MgCu2-type YNi₂
functional: PBEsol+DMFT at 600 K with a fixed double counting
magnetic-ion share of the DMFT DOS at the gap edge where that share is smaller (0 if gapless or if a wide band sets the gap): 0.00 %

Fe1 Zn1 (100) in P4/mmm
functional: r2SCAN meta-GGA
E_surf: 1.97 J/m2